Computed values

DFT-HSE06 predicts that a substitutional fluorine impurity (F_O) in low-density (4.75 g cm⁻³) amorphous InGaZnO$_4$ (on a threefold-coordinated O site with Ga (1.83, 1.85 Å) and Zn (1.90 Å) neighbors in the pristine host) (remark: a learned potential made the glass; not checked against measurements; one site in one model) has a transition level below conduction band (+1/-1) of -0.38 eV.
HSE06 + one-dimensional multiphonon theory gives an interstitial C atom in monoclinic HfO$_2$ (space group No. 14) (net magnetization 1 μB (q = +3), 0 μB (q = +2), metastable geometry for q = +3) (remark: one charge is never the lowest (negative U); the host also self-traps holes; the repulsion is overstated; such values missed their lab check badly, and real capture can be far faster) a direct multiphonon capture cross-section at 300 K (hole capture at charge +2) of 2.4e-20 cm², a direct multiphonon capture cross-section at 150 K (hole capture at charge +2) of 5.2e-22 cm², a direct multiphonon capture cross-section at 450 K (hole capture at charge +2) of 1.5e-19 cm², a direct multiphonon capture coefficient at 300 K (hole capture at charge +2) of 1.6e-13 cm³/s and an activation energy of the capture cross-section near 300 K (hole capture at charge +2) of 0.13 eV.
transition-state theory on rev-vdW-DF2//r2SCAN+rVV10 gives the reaction [C4H9S]* + SiH2I2 → I* + [C4H9S]SiH2I* at a full inhibitor layer of butanethiol (bound by BuSH → C4H9S* + ½ H2; 5.6 per nm²), less one molecule per cell, on clean TiN(100) (1.78 nm² supercell, gas pressure 10 Pa) (remark: not checked against measurements; other bonds change too; the reference layer relaxed to a lower form; with estimated vibrations) a log10 of the rate constant of the reaction from the adsorbed state in s⁻¹ (400 °C) of 3.0.
scalar-relativistic r2SCAN predicts that an isolated pair of neutral He and Sc atoms (lowest electronic state found) has a highest occupied orbital energy (1.2 Å apart) of -3.78 eV, a highest occupied orbital energy (1.3 Å apart) of -3.69 eV, a highest occupied orbital energy (1.4 Å apart) of -3.60 eV, a highest occupied orbital energy (1.5 Å apart) of -3.54 eV, a highest occupied orbital energy (1.6 Å apart) of -3.50 eV and a highest occupied orbital energy (1.8 Å apart) of -3.47 eV.
DFT-r2SCAN predicts that S migration by the interstitial mechanism in wurtzite GaN (space group P63mc) (path: the lowest for long-range travel within one plane, charge 0) (remark: a rival form or path lies close; not checked against measurements) has a migration volume (positive if pressure raises the barrier) of -0.5 Å³, a slope of the migration barrier with tensile biaxial strain in the (001) plane of -24 meV/%, a slope of the migration barrier with tensile strain under uniaxial stress along [100] (minimum over orientations) of -43 meV/% and a slope of the migration barrier with tensile strain under uniaxial stress along [100] (maximum over orientations) of 62 meV/%.
RPBE//r2SCAN+rVV10 predicts that the reaction PH3(g) → PH2* + H* (dissociative adsorption) at two neighbouring rebonded atoms at a step's foot (bare Si and bare Si) on clean, stepped (001) surface of silicon (2×1, SB steps, rebonded edge) (4.73 nm² slab cell) (remark: not checked against measurements; other bonds change too; the steps were kept buckled, though a level form with spins is lower in some methods) has an adsorption energy before reaction (negative if bound) of -0.79 eV.
r2SCAN+rVV10 gives wurtzite AlN with Zn on 25% of the cation sites and Ti on 25% of the cation sites (stress-free, one quasi-random Al24Zn12Ti12N48 cell) an effective coordination number of N of 3.8 and a mean bond length of N of 1.923 Å.
ωB97M-V/SMD//B3LYP-D4 with no outer waters predicts that aqueous [Cu(C2H3O3)(H2O)4]⁺ (octahedral, doublet, ligand bound by 1 alcohol OH and 1 carboxyl O, protonated at coordinated alcohol O; ligand, in any protonation state: glycolate) has a Wiberg bond order from Cu to the ligand's carboxyl O of 0.26, a Wiberg bond order from Cu to the ligand's alcohol OH of 0.15, a lowest Wiberg bond order from Cu to water of 0.07 and a highest Wiberg bond order from Cu to water of 0.17.
rev-vdW-DF2 predicts that an ordered monolayer of the thiol C18H38S (R-SH → RS* + ½ H2, R = octadecyl) on bare Ir(111) (3.93 molecules per nm², 1 per cell) (remark: not checked against measurements; a thicker slab probably binds a little more strongly) has a reaction energy per molecule (from the uncoated surface and the gas, negative if favourable) of -3.26 eV and a reaction energy per area (from the uncoated surface and the gas, negative if favourable) of -12.8 eV/nm².
ωB97X-D3(BJ) predicts that gaseous SeO(OH)2 (name: dihydroxooxoselenium) has a zero-point energy of 0.851 eV, a lowest harmonic wavenumber of 192 cm-1 and a highest harmonic wavenumber of 3782 cm-1.
r2SCAN on r2SCAN+rVV10 geometries predicts that a surface W atom (bonded to 10 W, and to Cl and Al of the adsorbate; 0.1 Å above the adsorbate-free surface's top heavy atom) beside reacted AlMe2Cl (split into C2H6Al (on W) and Cl (on W)) on bare W(110) (coverage 0.88 per nm²) (remark: other products may be lower) has a Bader charge of W (ground state) of 0.07 e and a Bader charge of W (with the core hole, counting its charge) of -0.55 e.
LAK on r2SCAN geometries predicts that an O atom (bonded to 2 In, 1 Ga and 1 Zn; 2.98 Å from the defect) at interstitial H (charge +1; as a hydroxyl; nearest metals In at 2.6 Å, In at 2.7 Å, Ga at 2.9 Å, In at 3.0 Å and Ga at 3.1 Å) in amorphous InGaZnO_x (In/Ga/Zn molar ratio 3/1/2) (remark: such values missed their lab check; a learned potential made the glass) has a quadrupole coupling C_Q of ¹⁷O of -2.53 MHz.
DFT-r2SCAN predicts that tetragonal (P42/nmc) ZrO2 with Y on 6.25% of the cation sites and compensating vacancies on 1.56% of the O sites, with the dopants filling adjacent cation planes in turn, normal to the polar phase's c axis (stress-free, Zr30Y2O63 cell) (remark: the same calculation in r2SCAN+rVV10 missed its lab check) has a mean static permittivity (at fixed strain) of 46.5, a lowest principal static permittivity (at fixed strain) of 20.4, a middle principal static permittivity (at fixed strain) of 57.9 and a highest principal static permittivity (at fixed strain) of 61.2.
DFT-r2SCAN predicts that an O atom (bonded to 1 In and 2 Ga; 2.64 Å from the defect) at an O vacancy holding one H (charge -1; as H on metal; the missing O was bonded to 2 In and 1 Ga; nearest metals Ga at 1.8 Å, In at 2.2 Å, In at 2.2 Å, Ga at 3.4 Å and In at 3.5 Å) in amorphous InGaZnO_x (In/Ga/Zn molar ratio 2/3/1) (remark: not checked against measurements; a learned potential made the glass; it may ionize in a larger cell; metals trap two of the electrons, and in HSE06 such forms are almost never as stable as charge +1; includes a lasting rearrangement of the glass; without the cell's charged background, about 0.2 eV higher per unit of positive charge; with the core hole its sign may differ) has an initial-state O 1s binding-energy shift (relative to its element's mean in the defect-free film) of 0.43 eV and an initial-state O 1s binding-energy shift (relative to the same atom without the defect) of 0.27 eV.
HSE06 ΔSCF on r2SCAN+rVV10 geometries predicts that a C atom (in a molecule with no bond to the surface; bonded to 3 C and Hf; one of 2 alike) of intact adsorbed Hf(MeCp)2Me(OMe) on α-cristobalite SiO2(101) with 4.9 single silanols per nm² (coverage 0.61 per nm²) (remark: its lab check passed, but had no case like this) has a core-level C 1s binding energy (from the vacuum level of the adsorbate-free surface, calibrated to one measured line) of 290.21 eV.
ωB97M-V//ωB97X-D3(BJ) gives dissociative electron attachment to gas-phase PtI$_4$ yielding I⁻ and PtI$_3$ (remark: not checked against measurements) a thermochemical threshold energy at 0 K of -1.98 eV.